Crystal	Case	Theory	Remark	Core-level Si 2p binding-energy shift (relative to the mean line inside the 4H-SiC without the defect) [eV]
nitrided SiO2 on the polar faces of 4H-SiC	Si atom (bonded to 1 H at 1.71 Å and 3 C at 1.83 to 1.85 Å; bonded to the added H; 0.9 Å into the 4H-SiC from the interface at the Si face (0001) of 4H-SiC) at an O vacancy with added H (charge +1; 0.8 Å into the amorphous SiO2 from the interface at the Si face (0001) of 4H-SiC) in a stack	r2SCAN ΔSCF on HSE06 geometries	atoms' shifts narrowly missed their lab check; one small model of the interface; a lower structure may be missing; the frozen core made Si's shifts 12% too large in test molecules	1.16